First-principles data

NbRuV (space group I4mm) was studied in PET-MAD-S 1.6 (machine-learned potential), where its volume equals 14.9 Å³/atom. Ge2NiRuSr (space group I-4m2) was studied in MACE-MPA-0 (machine-learned potential), where its volume equals 19.0 Å³/atom. B3CHf2Zr4 (space group C2) was studied in r2SCAN, where its volume equals 16.6 Å³/atom. F6MgTi (space group Fm-3m) was studied in SOGGA, where its volume equals 14.2 Å³/atom. Within PET-OMat-S (machine-learned potential), Al4P3Sb (space group I-42m) is found to have a volume of 22.9 Å³/atom. AcBrMgSi (space group R-3m) was studied in HSE06+D3(BJ), where its volume equals 29.1 Å³/atom. Within PBEsol, MgMoSe4 (space group P2/c) is found to have a volume of 22.8 Å³/atom. Sr2Sb2O7 (space group Imma) (-1.6% biaxial strain in the (001) plane) was studied in PBEsol, where its volume equals 13.3 Å³/atom.